Calculated properties

HfO2 (space group Pca21), Ti on Hf's site, charge -2, spin 1, about C1 symmetry, nucleus: O with 3 Hf at 2.03 to 2.14 Å, 3.55 Å from the atom with the most spin by HSE06 (remark: the electron may be partly the host's own) => principal ¹⁷O hyperfine value (smallest in size) -1.90 MHz, principal ¹⁷O hyperfine value (middle in size) -2.00 MHz, principal ¹⁷O hyperfine value (largest in size) -3.76 MHz, core-polarization part of the isotropic ¹⁷O hyperfine coupling 0.31 MHz